Simulation summary

[r²SCAN] B20 CoSi (P213), C on Si's site (remark: not checked against measurements): V_rel = -1.9 Å^3, site-projected magnetic moment at the solute, μ_solute = 0.0 Bohr magnetons, total magnetization change on defect formation = 1.6 Bohr magnetons, slope of the defect formation energy versus biaxial strain in the (001) plane (tensile positive) = 37 meV/%, ∂E_form/∂ε for [100] uniaxial loading with free lateral relaxation, tensile strain positive = 13 meV/%
[r2SCAN on r2SCAN+rVV10 geometries] clean Cu(111), reacted SnCl4 (split into Cl2Sn (on Cu) and 2 × Cl (on Cu)), surface coverage 1.14 nm⁻² (remark: other products may be lower): work function with the adsorbate present = 4.86 eV
[ωB97M-V//PBE0-D3(BJ)] gas-phase reaction SiH3(NMe2) → SiH(NMe2) + H2 (remark: this method missed its lab check): enthalpy of activation at 298 K (one step) = 253.9 kJ/mol, ΔG‡ (298 K, 1 bar), one step = 252 kJ/mol, ΔG‡ (500 K, 1 bar), one step = 251 kJ/mol, ΔG‡ (700 K, 1 bar), one step = 251 kJ/mol
[vdW-DF2] clean NiAl(110) with adsorbed SiI4, coverage 1.08 per nm², reacted: split into Si (on Al and Ni) and 4 × I (on Al and Ni), 4 I-Si bonds opened (remark: the same calculation in r2SCAN+rVV10 missed its lab check; other products may be lower): reactive adsorption energy relative to the gas-phase molecule (negative = exothermic) = -1.67 eV
[B2GP-PLYP-D3(BJ)//ωB97X-D3(BJ)] the gas-phase dissociative ionization e⁻ + InCl2(SMe) → InCl(SMe)⁺ + Cl + 2 e⁻ (remark: not checked against measurements): thermodynamic energy threshold E_thr at 0 K = 11.08 eV
[harmonic transition-state theory on rev-vdW-DF2] *AlH3I → *AlH3 + *I on theta-CuAl2(001) (Al-terminated) (remark: this method missed its lab check on barriers): log10 k_fwd (s⁻¹) at 200 °C = 10.3, log10 k_fwd (s⁻¹) at 300 °C = 10.8, log10 k_fwd (s⁻¹) at 400 °C = 11.1, log10 of the reverse rate coefficient in s⁻¹ per surface site at 300 °C, for unit coverages of the reacting species = 11.2
[r2SCAN ΔSCF] Si (silicon), Rh_i defect, charge -1, atom: Rh with 10 Si at 2.37 to 3.00 Å, part of the defect (remark: such values missed their lab check, which had only other elements; one k-point can split like atoms by about 0.3 eV): Rh 3d core-level binding energy shift relative to substitutional Rh on the Si site in charge state -1 = -0.80 eV, initial-state Rh 3d binding-energy shift with respect to the Rh_Si defect with charge -1 = -0.68 eV, final-state relaxation contribution to the Rh 3d BE shift (reference: Rh on the Si sublattice at charge -1) = -0.12 eV
[r2SCAN + Boltzmann transport with a constant relaxation time] Al2Ag3La (P6/mmm), at the r2SCAN equilibrium geometry (remark: this method missed its lab check on Hall coefficients for a constant mean free path): initial slope dρ_H/dB of the ordinary Hall resistivity for B ∥ a at 295 K (negative if electron-like) = 0.063 ×10⁻¹⁰ m³/C, low-field ordinary Hall coefficient R_H at 295 K for B ∥ c = 5.21 ×10⁻¹⁰ m³/C, direction-averaged ordinary low-field Hall coefficient R_H at 295 K (negative for electrons) = 1.78 ×10⁻¹⁰ m³/C
[r2SCAN-D4/SMD//B3LYP-D4 with no outer waters] the aqueous conversion of [Ni(C4H5NO4)(H2O)3] (octahedral, triplet, ligand bound by 1 amine N and 2 carboxyl O) to [Ni(C4H5NO4)(H2O)4] (octahedral, triplet, ligand bound by 1 amine N and 1 carboxyl O), balanced by liquid water; ligand, in any protonation state: iminodiacetate (remark: not checked against measurements): standard-state Gibbs free energy change (25 °C) = 32.5 kJ/mol
[optB88-vdW//rev-vdW-DF2] dissociation step Al(N(CH3)2)3Cl(ad) → Al(N(CH3)2)3(ad) + Cl(ad) on the Al/Rh-terminated RhAl(110) slab (remark: this method puts whole depositions too far uphill): surface reaction energy ΔE, each adsorbate in its own cell = -0.21 eV
[binary-encounter-Bethe (BEB) theory on Hartree-Fock orbitals with an ωB97M-V threshold] gaseous Al(iPr), name: isopropylaluminium (remark: not checked against measurements): total ionisation cross section σ_ion for 50 eV electrons = 12.1 Å², total ionisation cross section σ_ion for 70 eV electrons = 12.3 Å², total ionisation cross section σ_ion for 100 eV electrons = 11.5 Å², total ionisation cross section σ_ion for 200 eV electrons = 8.69 Å², total ionisation cross section σ_ion for 500 eV electrons = 4.91 Å², total ionisation cross section σ_ion for 1000 eV electrons = 2.93 Å²
[r2SCAN on HSE06 geometries] GaN (gallium nitride), Fe_i defect, q = +2, S = 2, approx. Cs point group: total spin population on the Fe atoms = 3.29 electrons, total spin population on the Ga atoms = 0.06 electrons, total spin population on the N atoms = 0.65 electrons
[PBEsol on r2SCAN geometries] the midpoint of the slip by 1/6[11-2] on (111) in a random fcc Cu0.833Al0.167 alloy, without segregation (remark: not checked against measurements): generalized stacking fault energy = 145 mJ/m²
[r2SCAN+rVV10] amorphous Si3N4 surface with 4.3 NH2 nm⁻² and 4.3 NH nm⁻², reaction N-H* + Ru(EtCp)2 → N-Ru(EtCp)* + EtCpH (Ru(EtCp)2 = bis(ethylcyclopentadienyl)ruthenium) at a full inhibitor layer of butanal (bound by butanal → C4H8O*; 0.9 per nm²), slab cell with a surface area of 1.16 nm² (remark: one patch of a glass that a learned potential made; the slab has a lower form): Bader partial charge on the reacting N atom in the transition-state structure = -1.58 e, Bader partial charge on the reacting H atom in the transition-state structure = 0.28 e, Bader partial charge on the reacting Ru atom in the transition-state structure = 0.78 e, Bader partial charge on the reacting C atom in the transition-state structure = -0.14 e
[GGA-PBEsol] wurtzite GaN alloyed with Ca and Ti at 16.7% and 16.7% of the cation sites, respectively, (0001) thin film under -2% biaxial strain, one quasirandom Ga32Ca8Ti8N48 supercell (remark: not checked against measurements): ε_⊥(0) relative to c at fixed strain = 11.99, clamped static relative permittivity along the c axis = 14.09
[HSE06] single Na atom adsorbed on suspended single-layer black phosphorus (remark: such sites, shapes and spins missed their lab check): vertical height of Na above the outermost atomic layer of the monolayer, charge state 0 = 2.08 Å, q_Bader(Na), charge state 0 = 0.86 e, total magnetic moment (spin only) in charge state -1 = 0.0 Bohr magnetons, shortest Na–P bond length, charge state -1 = 2.82 Å, vertical height of Na above the outermost atomic layer of the monolayer, charge state -1 = 2.07 Å, q_Bader(Na), charge state -1 = 0.84 e
[r2SCAN+rVV10] zero-bias MIM junction of FE Hf0.5Zr0.5O2(001) (Pca2_1) with Mo(110) on both sides, 8 cation planes thick, ordered alloy, bcc Mo strained to fit the film, single domain, polarization counted from cubic fluorite, with Si in place of all the outermost cations at its top interface, polarized away from the top interface (remark: not checked against measurements): shift in the top-electrode electron injection barrier, referenced to the stoichiometric interface = -0.13 eV
[GGA-PBEsol] zinc-blende BP (F-43m), Y on B's site, neutral, Y relaxed off the site (remark: from a small supercell, whose images affect the defect strongly): distance r(Y–P) to the 3 nearest P atoms adjacent to Y or to its site before relaxation = 2.42 Å, k_stretch(Y–P) for the 3 nearest P neighbouring Y or its starting site = 14.4 eV/Å², distance r(Y–B) to the 3 nearest B atoms adjacent to Y or to its site before relaxation = 2.60 Å, k_stretch(Y–B) for the 3 nearest B neighbouring Y or its starting site = 3.2 eV/Å², interatomic distance between Y and the 4th nearest of the phosphorus atoms neighboring it or its starting position = 2.77 Å, Y–P stretching force constant for the 4th nearest P among the neighbors of Y and of its initial site = 5.2 eV/Å²
[r2SCAN on r2SCAN+rVV10 geometries] clean m-HfO2(-111), surface Hf atom (bonded to 6 O, and to O of the adsorbate; 1.3 Å below the adsorbate-free surface's top heavy atom) beside intact adsorbed iPrOH, surface coverage 0.76 nm⁻²: ground-state QTAIM charge of Hf = 2.65 e, final-state partial charge on Hf from Bader analysis, including the charge of the core hole = 2.79 e
[r2SCAN+rVV10] W(110) + 3.5 Cl/nm² (adsorbed on the bare surface), reaction 1/2 Cl2(g) → Cl(surface), A = 0.85 nm² per surface cell (remark: this method missed its lab check): average ΔE of reaction over the coverage range from zero to the present coverage = -3.08 eV, average reaction energy from 1.2 per nm² to this coverage = -3.08 eV
[HISS + one-dimensional multiphonon theory with HSE06 coupling] C (carbon) (Fd-3m), Sb_C defect, N↑ − N↓ equivalent to 0 μB at q = +1 and 1 μB at q = 0 (remark: from an extrapolated curve; near or past the s-wave limit, so it only shows fast capture; such values missed their lab check badly, and real capture can be far faster): electron capture cross section by direct multiphonon emission at 300 K for the defect in charge state +1 = 7.9e-13 cm²
[r²SCAN] interstitial H near the interface of SiO2 on Si(111), 1.2 Å into the amorphous SiO2 from interface 2, bonded to 1 O at charge +1, bonded to 1 Si at charge -1 (remark: one site in one model; the same calculation in HSE06 missed its lab check): ε(+1/0) − E_VBM, Si = 0.37 eV, ε(+1/-1) − E_VBM, Si = 0.44 eV, ε(0/-1) − E_VBM, Si = 0.52 eV
[r²SCAN] the Si adatom on Ni/Si-terminated MnP-type NiSi(010), ideal cut (remark: not checked against measurements; its lowest form is Si on Ni's site plus Ni adatom; this ideal face wouldn't be stable in equilibrium): ΔE_f^eff vs. stoichiometric bulk at 300 °C = -0.19 eV
[GGA-PBEsol] wurtzite GaN with La on 33.3% of the cation sites, (0001) film at -1% biaxial strain, one quasi-random Ga32La16N48 cell (remark: not checked against measurements): piezoelectrically stiffened longitudinal sound velocity along the c axis = 5.80 km s⁻¹
[RPBE ΔSCF on r2SCAN+rVV10 geometries] bare Co(0001), surface Co atom (bonded to 9 Co, and to 2 C of the adsorbate; 0.2 Å above the adsorbate-free surface's top heavy atom) beside reacted AlEt3 (split into C4H10Al (on Co) and C2H5 (on Co)), coverage 1.19 per nm² (remark: its lab check passed, but had no case like this; its calibration, in a metal, may not carry over; other products may be lower; about the mean of a spin-split line): BE(Co 2p3/2) relative to the Fermi edge with single-line experimental calibration = 778.17 eV
[ωB97M-V//ωB97X-D3(BJ)] gas-phase dissociative ionization e⁻ + AlMe3(AsH3) → AlMe3 + AsH3⁺ + 2 e⁻ (remark: not checked against measurements): thermodynamic energy threshold E_thr at 0 K = 10.01 eV
[r2SCAN+rVV10] pristine RuAl (110) facet, C atom (bonded to 3 H and C; C-C 1.53 Å; one of 2 alike) of intact adsorbed GaEt3, surface coverage 1.00 nm⁻² (remark: partly dissociated, with a bond stretched by over 18%; at best metastable, as a reacted form is lower): smallest bonded C–H distance = 1.09 Å, longest C–H bond length = 1.10 Å, height h above the top non-H atom of the adsorbate-free slab = 3.4 Å
[LDA on r2SCAN+rVV10 geometries] (0001)-oriented wurtzite AlN between short-circuited nitrogen-terminated TiN(111) electrodes, monodomain ferroelectric 8 cation layers thick, rocksalt-structured TiN strained to be commensurate with it, sharp interfaces (remark: the same calculation in HSE06 missed its lab check; an electrode reconstructed; sensitive to the k-mesh): Schottky barrier for electrons Φ_Bn (P away from the contact) = 2.52 eV, φ_Bn at the interface where P points from the film into the electrode = 2.87 eV, E_F − E_V at the interface that the polarisation points away from = 1.82 eV, hole barrier Φ_h at the interface with positive bound polarization charge = 1.46 eV
[harmonic transition-state theory on RPBE//rev-vdW-DF2] SiHF3(a) → SiHF2(a) + F(a) on the Ir(211) facet (remark: it probably has a faster way to split; DFT didn't follow the whole path): log10 of the reverse rate coefficient in s⁻¹ per surface site at 300 °C, for unit coverages of the reacting species = 5.1, base-10 logarithm of the reactive sticking coefficient at 300 °C = -13.3
[RPBE//rev-vdW-DF2] the reaction CH2N* → CH2* + N* on Al-terminated Al3Ta(110) (remark: not checked against measurements): surface reaction energy ΔE, each adsorbate in its own cell = -0.21 eV
[scalar-relativistic r2SCAN] an isolated pair of neutral Ti and Ru atoms, lowest electronic state found, head-on collision, by centre-of-mass energy (remark: not checked against measurements; r2SCAN's free Ti atom has a configuration that isn't the lowest in CCSD(T)): minimum approach distance at an energy of 1 eV = 1.466 Å, minimum approach distance at an energy of 3 eV = 1.429 Å, minimum approach distance at an energy of 10 eV = 1.338 Å, minimum approach distance at an energy of 30 eV = 1.198 Å, minimum approach distance at an energy of 100 eV = 0.994 Å
[r2SCAN+rVV10] indium-doped wurtzite AlN (16.7% of cation sites) with dopants filling consecutive basal planes in turn, Al40In8N48 cell at its equilibrium lattice parameters (remark: this method missed its lab check): ion-clamped dielectric constant perpendicular to c = 4.59, ion-clamped dielectric constant parallel to c = 4.83